Crystal, Space group, System, Functional, Remark, Result
SrCa5S6(010) slab, "C2/m, no. 12", 6.0 Å film, r²SCAN, -, γ_surf 1.13 J/m2
FeNi5B6, "Amm2, no. 38", "neutral B vacancy defect (v_B) (site 2 of 4), 36-atom cell", r²SCAN, -, greatest distance moved by any host atom 0.060 Å
ZrTaNb4N6, P3m1, "neutral Nb vacancy (site 2 of 4), 48-atom cell, from the pure elements", r²SCAN, -, energy of formation 2.32 eV
SrMg11Ni, P-1, "neutral Mg vacancy (next to 10 Mg), 26-atom cell, from the pure elements", GGA-PBEsol, -, energy of formation 0.68 eV
Pb3SnSe3Te, "P4mm, no. 99", "neutral Pb vacancy defect (v_Pb) (site 2 of 3), 32-atom cell, from the pure elements", r²SCAN+rVV10+SOC, doubtful: it includes the strain energy of another functional's geometry, energy of formation 1.41 eV
Sc4HfAl2, R-3m, "(0001) surface, 21.8 Å film", optB88-vdW, doubtful: it includes the strain energy of another functional's geometry, γ_surf 1.30 J/m2
CaYIr, -, "(110) film, about 7 Å thick", DFT-LDA, -, ionisation energy 3.39 eV
In2AlTe4, I-42m, -, AM05, doubtful: it relaxed to a cell whose proportions differ from the given one's by over 8%, atomic volume 36.0 A^3/atom
HfCrRuAl, "F-43m, no. 216", "Mo atom occupying a Cr lattice site (Mo_Cr), 1 in 8", PET-OMat-S+D3(BJ) (machine-learned potential), -, substitutional energy 0.76 eV
PtAg2Cu3, "R3m, no. 160", -, r²SCAN, -, mean density of states in a window of roughly ±0.2 eV centred on E_F 0.324 states/eV per atom
Ti6V6Cr2Cu, "Fmmm, no. 69", -, r²SCAN+rVV10, doubtful, net spin moment 0.43 Bohr magnetons per atom
Sc5Ga2Sn, "Fmmm, no. 69", -, EV93, -, mean density of states in a window of roughly ±0.4 eV centred on E_F 1.058 states/eV per atom
Ba3SiO5, I4/mcm, "Na substituting for Ba (10-fold site), 1 in 12", HSEsol, "doubtful: the run may have ended in a false, metastable or unconverged electronic or spin state", calculated largest energy gap near the Fermi level 4.657 eV; calculated highest occupied to lowest unoccupied eigenvalue gap 0.000 eV; maximum local spin moment 0.269 μ_B
phi-AgIn2, I4/mcm, -, GGA-PBEsol, -, mean density of states in a window of roughly ±0.4 eV centred on E_F 0.390 states/eV per atom
Ag2InGaSe2Te2, "C2, no. 5", "Br atom occupying a Se lattice site (Br_Se), 1 in 8", r²SCAN, -, a-axis length 8.919 Å; lattice parameter b 12.03 Å; c-axis lattice parameter 6.272 Å; mean distance between the dopant and its 4 nearest neighbours 2.946 Å; volume change per atom 2.068 %
Sn4PtSe10, "P-3m1, no. 164", "neutral Se self-interstitial (Se_i), 45-atom cell, from the pure elements", mBEEF, doubtful: it includes the strain energy of another functional's geometry, energy of formation 1.80 eV
Ba2RuZnN, "P4/mmm, no. 123", "O atom occupying a N lattice site (O_N), 1 in 6", GGA-PBEsol, -, mean density of states in a window of roughly ±0.4 eV centred on E_F 0.523 states/eV per atom
CsCuF3(100) slab, "I4/mcm, no. 140", 9.7 Å film, rev-vdW-DF2, -, work function Φ 5.67 eV
Cs2NaVO4, "P21/m, no. 11", -, HISS, -, calculated largest energy gap near the Fermi level 6.303 eV; calculated highest occupied to lowest unoccupied eigenvalue gap 6.303 eV
In2Al4P5Sb, Cm, "neutral Al vacancy (site 2 of 4), 36-atom cell", r²SCAN, -, total spin moment per cell 0.997 μ_B; maximum local spin moment 0.323 μ_B
Zr2Ti3N5, Immm, "(010) surface, 6.6 Å film", SG4, doubtful, mean density of states in a window of roughly ±0.2 eV centred on E_F 0.463 states/eV per atom
CsRbTeF6, "P3, no. 143", "neutral Li in an interstitial position (Li_i), 27-atom cell", HSE, -, calculated largest energy gap near the Fermi level 2.638 eV; calculated highest occupied to lowest unoccupied eigenvalue gap 1.978 eV; total spin moment per cell 1 μ_B
Fr2Te3, Cc, "As substituting for Te (5-fold site), 1 in 18", HSE, doubtful, calculated largest energy gap near the Fermi level 0.901 eV; calculated highest occupied to lowest unoccupied eigenvalue gap 0.901 eV
NbNiGe(100) slab, "Pnma, no. 62", 9.4 Å film, r²SCAN+rVV10, -, γ_surf 3.02 J/m2